[DFT (LDA)] In3BN2P2 in P3m1, -2.4% biaxial strain in the (0001) plane: DOS near E_F (about ±0.2 eV) = 0.122 states/eV per atom
[rVV10] GeH3BrClF in Pnma: volume = 18.8 Å^3/atom
[rVV10] NbNi₂Fe in P4/mmm: net magnetization = 0.52 μB per atom
[DFT (r2SCAN)] D022 titanium trialuminide in I4/mmm (remark: without LO-TO splitting): highest optical phonon frequency at Γ = 362 1/cm
[MACE-MPA-0 (machine-learned potential)] CrCu₃Te₄ in P4̄3m: ΔE_f = -0.13 eV per atom
[DFT (PBEsol)] CdPb₄Se₅ in I4/mmm, on the lattice of CdSn4Se5: C44 = 13.17 GPa, isotropic Poisson ratio (VRH) = 0.315, isotropic aggregate V_P = 3.600 km s⁻¹, v_t (polycrystal) = 1.872 km s⁻¹, Debye temperature from elastic constants = 211.7 K
[TM] RuO4 in C2/c: theoretical smallest direct gap = 2.811 eV
[hybrid DFT (HSE06)] MgAlNO in Pmc2₁: volume = 11.1 Å^3/atom
[hybrid DFT (HSE06)] CsRbAg₆Te₄ in C2/m, +1.6% uniaxial strain along [001] (remark: doubtful: the result may have an error that comes from the set-up or the analysis): reciprocal of the direction-averaged inverse hole effective mass = 0.650 m0
[TM] SnBiS in C2/m, at 6 GPa: DOS near E_F (about ±0.2 eV) = 0.217 states/eV per atom
[LAK] hcp tantalum in P6₃/mmc (remark: doubtful): avg. Fermi velocity v_F = 4.609 10⁵ m/s
[DFT (LDA)] MnCr₃Te₄ in P4̄2m: μ_orb of the most magnetic element = 0.050 μB, isotropic Poisson ratio (VRH) = 0.413, isotropic aggregate V_P = 2.298 km s⁻¹, v_t (polycrystal) = 0.887 km s⁻¹, Debye temperature from elastic constants = 104.8 K
[rMS-RPBEl] ZrNb₂Ti₃Ge₂Si in Amm2, +1.2% biaxial strain in the (010) plane: DOS near E_F (about ±0.2 eV) = 0.331 states/eV per atom
[DFT (PBEsol)] TiNb₂MoO₆ in R3, on the lattice of TiV2MoO6: DOS near E_F (about ±0.2 eV) = 0.493 states/eV per atom, degree of spin polarisation around E_F = 7.16 %, largest atomic spin magnetic moment = 0.612 μB
[DFT (r2SCAN)] SrPbCuO₂F₂ in Cmcm: ΔE_f = -2.23 eV per atom
[evGW0@r2SCAN] NaLiSc₂S₄ in P3m1, at 8 GPa: theoretical smallest direct gap = 4.176 eV
[DFT (r2SCAN)] Fe2MnPd in Fm-3m (remark: doubtful): volume = 13.4 Å^3/atom
[r2SCAN+rVV10] Y₃Co₇Cu₂ in R3̄m: DOS near E_F (about ±0.4 eV) = 0.625 states/eV per atom, degree of spin polarisation around E_F = -38.21 %, largest atomic spin magnetic moment = 1.639 μB
[DFT (PBEsol)] Co₂WAl₂ in I4/mmm: theoretical density = 8.919 g/cm³, nearest-neighbor distance averaged over all atoms = 2.401 angstrom, lattice constant a = 3.495 angstrom, c-axis lattice parameter = 10.85 angstrom, ⟨d⟩ from the Al site to its 5 NNs = 2.329 angstrom
[r2SCAN+rVV10] GeSc₄Se₇ in P3̄m1, +1.5% uniaxial strain along [11-20]: lattice constant a = 3.885 angstrom, c-axis lattice parameter = 21.97 angstrom, theoretical density = 4.614 g/cm³, nearest-neighbor distance averaged over all atoms = 2.670 angstrom, minimum first-shell distance around Se = 2.603 angstrom, d_max from Se to its first coordination shell = 2.883 angstrom
[WC] Sr₂Zn₃Ga₄Pb in P4̄m2, +1.6% uniaxial strain along [110]: theoretical band gap = 0.00 eV
[PET-OMat-S (machine-learned potential)] Gd₃S₂F₄ in I4/mmm, +3% uniaxial strain along [001]: E_strain = 5.204 meV/atom, uniaxial stress (+ tensile, − compressive) = 3.252 GPa
[rVV10] ScTaS₄ in P2/m: arithmetic mean of the Voigt and Reuss shear moduli = 26.43 GPa, E_VRH = 64.93 GPa, isotropic Poisson ratio (VRH) = 0.229
[MACE-MPA-0 (machine-learned potential)] Cd₂MgSbBi in Cmc2₁: volume = 26.7 Å^3/atom